DFT results

1. gas-phase reaction HfCpCl3 + Si(NH2)4 → Hf(NHSi(NH2)3)CpCl2 + HCl, second reactant: a molecular model of an amino group; surface modeled: silicon nitride: transition-state theory with Eckart tunneling on ωB97M-V//ωB97X-D3(BJ) (remark: not checked against measurements; the pair has a much lower bound form, so the molecule may stay on the site instead; another of the model's groups binds in the highest saddle, which may lie too low) log10 of the bimolecular rate constant in cm³/(molecule·s) at 100 °C (high-pressure limit) -16.8, log10 of the bimolecular rate constant in cm³/(molecule·s) at 200 °C (high-pressure limit) -16.9, log10 of the bimolecular rate constant in cm³/(molecule·s) at 300 °C (high-pressure limit) -16.9, log10 of the bimolecular rate constant in cm³/(molecule·s) at 400 °C (high-pressure limit) -16.9
2. interstitial hydrogen in amorphous gallium zinc oxide (Ga:Zn = 5:1): DFT (r2SCAN) (remark: a learned potential made the glass; not checked against measurements; some of its traps are shallow in r2SCAN, and may ionise in a larger cell) site-to-site spread (1σ) in the energy of an OH group next to two trapped electrons, referenced to the hydride, for charge state -1 0.31 eV
3. the gas-phase ion-pair formation e⁻ + AlH2Br → AlHBr⁺ + H⁻ + e⁻: PBE0-D3(BJ)//ωB97X-D3(BJ) (remark: not checked against measurements) E$_{th}$ (thermochemical, 0 K) 10.15 eV
4. NbF_ads + H_ads -> Nb_ads + HF_ads on NbSi$_2$(10-12) (Si-terminated): rev-vdW-DF2 (remark: this method puts whole depositions too far uphill; the surface itself rearranges) ΔE$_{rxn}$ (species adsorbed separately) 2.37 eV
5. TaIrSi (Pnma, orthorhombic), r2SCAN structure, axes b < a < c: r2SCAN + Boltzmann transport with a constant mean free path (remark: this method missed its lab check; the bands' parts of the mean Hall coefficient nearly cancel, so unequal scattering could change even its sign) Hall carrier density at 295 K from the absolute value of the average Hall coefficient 2.21 ×10²² cm⁻³, μ$_{Hall}$/ℓ (T = 295 K, MFP ℓ in nm) 0.603 cm²/(V s)
6. beta-Si$_3$N$_4$ (P6$_3$/m, hexagonal), Bi on the Si site, net spin 1 μB at charge 0 and 0 μB at charge -1, in a metastable form at charge -1: HISS (remark: one charge is never the lowest (negative U); such values missed their lab check) E(q = 0, R$_{eq}$ of q = -1) − E(q = 0, R$_{eq}$ of q = 0) 0.96 eV, Huang–Rhys S of the final charge state 0 after a vertical transition at the geometry of charge state -1 33, ħΩ (charge 0, 0/-1 configuration coordinate) 24 meV, E(q = -1, R$_{eq}$ of q = 0) − E(q = -1, R$_{eq}$ of q = -1) 0.94 eV, Huang–Rhys S of the final charge state -1 after a vertical transition at the geometry of charge state 0 29, ħΩ (charge -1, 0/-1 configuration coordinate) 27 meV
7. α-quartz SiO$_2$, C–As defect pair (C$_{\mathrm{Si}}$–As$_{\mathrm{Si}}$), charge 0, spin 1/2, about C1 symmetry, nucleus: O with 1 C at 1.39 Å and 1 Si at 1.66 Å, 3.94 Å from the atom with the most spin: hybrid DFT (HSE06) (remark: this charge is never the stable one) smallest-magnitude principal value of the ¹⁷O hyperfine tensor 2.62 MHz, ¹⁷O principal hyperfine coupling constant (middle by magnitude) 2.73 MHz, largest-magnitude principal value of the ¹⁷O hyperfine tensor -16.8 MHz, A$_{iso}$^core(¹⁷O) 5.31 MHz
8. complex of one oxygen vacancy and 2 hydrogen atoms near the a-Al$_2$O$_3$/a-InGaZnO$_4$ interface, 1.4 Å into the amorphous Al2O3 from interface 2: DFT (r2SCAN) (remark: one site in one model; shallow levels aren't counted; the passivant doesn't stay bonded at the defect; includes a wider rearrangement of the stack) stable charge state across the a-InGaZnO$_4$ band gap 4 e
9. amorphous oxide with a metal composition of In:Ga:Zn = 3:2:1, H atom (neighbours Ga at 1.76 Å (which has 2 O), In at 2.00 Å (5 O), In at 2.35 Å (5 O); nearest O at 2.55 and 2.72 Å) at an O vacancy holding one H (charge 0; as H on metal; the missing O was bonded to 2 In and 1 Ga; nearest metals Ga at 1.9 Å, In at 2.0 Å, In at 2.3 Å, Ga at 3.3 Å and Zn at 3.4 Å): HSE06 on r2SCAN geometries (remark: not checked against measurements; a learned potential made the glass; it may ionize in a larger cell; this form is never the stable one in HSE06) one-third of the trace of the ¹H hyperfine tensor 77.1 MHz, weakest principal hyperfine coupling to the hydrogen-1 nucleus 71.7 MHz, principal ¹H hyperfine coupling constant of intermediate magnitude 72.4 MHz, A$_{max}$(¹H) (hyperfine principal value of largest magnitude) 87.1 MHz
10. Hf$_{0.5}$Zr$_{0.5}$O$_2$ + 3.12 at.% Ca (cation basis), orthorhombic Pbca, antipolar, with 1.56% of O sites empty to balance the dopant charge, clamped to the polar phase's (001) plane at -2% biaxial strain, in its own lowest orientation, one quasi-random Zr16Hf15CaO63 cell: r2SCAN+rVV10 V per cation 33.45 Å^3, (σ$_{xx}$ + σ$_{yy}$)/2 with z along the plane normal, tensile positive -0.2 GPa
11. reaction Bi(OH)$_2$(g) + e⁻ → Bi(OH)⁻(g) + OH(g): r2SCAN-D4//ωB97X-D3(BJ) (remark: not checked against measurements) E$_{th}$ (thermochemical, 0 K) 1.58 eV
12. pair of neutral Ar and Ga atoms in vacuum, lowest electronic state found, spin-unrestricted: scalar-relativistic r2SCAN net number of unpaired electrons at 1.8 Å 1, net number of unpaired electrons at 2 Å 1, net number of unpaired electrons at 2.2 Å 1, net number of unpaired electrons at 2.4 Å 1, net number of unpaired electrons at 2.6 Å 1, net number of unpaired electrons at 2.8 Å 1